Computed values

Within hybrid DFT (HSE06), the W-O pair (W_Hf–Oᵢ) in hafnium zirconate (Pc) (polar orthorhombic phase, Hf and Zr in alternate (001) planes, charge -2, spin 1, about C1 symmetry, nucleus: O with 1 W at 2.08 Å, 2 Zr at 2.13 to 2.30 Å and 1 Hf at 2.24 Å, 2.08 Å from the atom with the most spin) is found to have a Fermi contact hyperfine coupling a_iso of ¹⁷O of -0.27 MHz, an electron–nuclear dipolar coupling constant T for ¹⁷O (A∥ = A_iso + 2T) of 2.70 MHz, an electric quadrupole interaction constant eQV_zz/h of O-17 of -2.71 MHz, an asymmetry parameter of the electric-field-gradient (EFG) tensor of 0.41, a net spin within the atom's Voronoi cell of 0.062 electrons and a net p-electron spin within the atom's projector augmented-wave sphere of 0.016 electrons.

Sc on the Si site in sinoite (disilicon dinitride oxide) (in its lowest form at each charge) was studied in DFT (r2SCAN) (remark: not checked against measurements), where its trace of the relaxation volume tensor for q = +1, E_F at the VBM equals 11.5 Å^3 and its V_rel (q = +1, E_F = CBM) equals 22.1 Å^3.